Simulation summary

SnSrS2(010) surface (space group Cm), 11.7 Å thin film; PBEsol; electron affinity χ 2.62 eV
ordered Cd0.6Hg0.4Se(11-20) surface (space group R3m), 8.6 Å thin film; HSE06; electron affinity χ 4.31 eV
PtTiSe4 (space group C2/m), nanosheet, 2L; SOGGA; electron affinity χ 4.80 eV
H3CdSI3 (space group P1), nanosheet, 2L; GAM (remark: doubtful); electron affinity χ 3.05 eV
BaCaCdAs2 (space group Cmc21), (110) surface, 8.6 Å film; HSE06; electron affinity χ 2.03 eV
ordered Cd0.4Zn0.6S(010) surface (space group Cm), 7.8 Å thin film; r2SCAN+D3(BJ); electron affinity χ 3.73 eV
Hg2CdSTe2(100) surface (space group Cmc2_1), 13.3 Å thin film; PBEsol; electron affinity χ 4.45 eV
SrScCuTe3 (space group P21/m), (010) surface, 6.3 Å film; optB88-vdW; electron affinity χ 3.74 eV
NiSe2, sheet; HSE06; electron affinity χ 4.57 eV
strontium zirconium trioxide (SrZrO3) (space group C2/c), (110) facet, 11.1 Å thin film; MS-B86bl; electron affinity χ 1.90 eV
magnesium carbodiimide (MgCN2), (11-20)-oriented film, with a thickness of about 8 Å; r2SCAN; electron affinity χ 1.53 eV
ScSeCl, nanosheet; LDA; electron affinity χ 4.98 eV
beryllium monoxide (BeO) (space group P6_3/m), (0001) facet, 4.1 Å thin film; HSE06; electron affinity χ 1.35 eV; vs experiment: BeO (P63mc): electron affinity = 1.5 eV
Mg2CaS3(010) surface (space group Immm), 8.1 Å thin film; PBEsol; electron affinity χ 2.13 eV
Ga3NAsSb(010) surface (space group Cm), 5.7 Å thin film; HSE06; electron affinity χ 4.21 eV
hexagonal gadolinium oxysulphide(10-11) surface (space group P-3m1), 8.9 Å thin film; r2SCAN; electron affinity χ 1.48 eV
Na3GaI4 (space group I4/mmm), (100) surface, 16.0 Å film; HSE06; electron affinity χ 2.29 eV
BiScSe3(010) surface (space group P2_1/m), 7.9 Å thin film; HSE06; electron affinity χ 3.96 eV
MgBaS2(001) surface (space group Pnma), 13.8 Å thin film; r2SCAN (remark: doubtful: the cell's symmetry or starting geometry may have kept it from a lower structure); electron affinity χ 3.19 eV
Cd4S3Se (space group C2/m), (010) surface, 7.7 Å film; LDA; electron affinity χ 5.23 eV
RaPo3 (space group P4/mbm), (100) surface, 8.2 Å film; r2SCAN; electron affinity χ 4.11 eV
SrIn2I4 (space group C2/m), (100) surface, 18.2 Å film; HSE06; electron affinity χ 3.00 eV
WMoS3Se (space group Pmn21), sheet, 2 layers; HSE06+D3 (remark: doubtful); electron affinity χ 4.34 eV
CaS2O6 (space group R3), sheet, 1 layer; HISS; electron affinity χ 1.67 eV
CdZn4SSe4 (space group I-4m2), (100) surface, 6.0 Å film; HSE12; electron affinity χ 3.38 eV
AsSeCl (space group P3m1), sheet, 2 layers; rev-vdW-DF2 (remark: doubtful); electron affinity χ 4.29 eV
MnSbS2Cl(010) surface (space group Pnma), 3.8 Å thin film; PBEsol (remark: not the ground state); electron affinity χ 4.32 eV
zirconium disulphide (ZrS2), nanosheet; r2SCAN; electron affinity χ 5.23 eV
nickel(IV) oxide (NiO2) (space group P6_3mc), nanosheet, 3L; LDA; electron affinity χ 7.20 eV
cation-ordered orthorhombic zinc titanium nitride(010) surface, 6.5 Å thin film; LDA; electron affinity χ 2.99 eV
In2SiS2Se (space group P-1), sheet, 2 layers; rVV10; electron affinity χ 3.23 eV
Pt2Sn3S10 (space group C2/m), nanosheet, 2L; r2SCAN+D3(BJ); electron affinity χ 4.84 eV